First-principles data

Calculations on CoAgCu2 (R3m) with EAM (force field) yield a lowest optical phonon frequency at Γ (imaginary shown as negative) of 59.80 cm⁻¹.
Calculations on Mg6ZnIn2 (P-62m) with PET-OMat-S (machine-learned potential) yield a lowest optical phonon frequency at Γ (imaginary shown as negative) of 54.62 cm⁻¹.
With rVV10, we obtain for TiSn2S2Se4 (C2/m) a lowest optical phonon frequency at Γ (imaginary shown as negative) of -37.55 cm⁻¹.
Calculations on TiRhCoSn (F-43m) with PET-OMat-S (machine-learned potential) (remark: not the ground state) yield a lowest optical phonon frequency at Γ (imaginary shown as negative) of 153.2 cm⁻¹.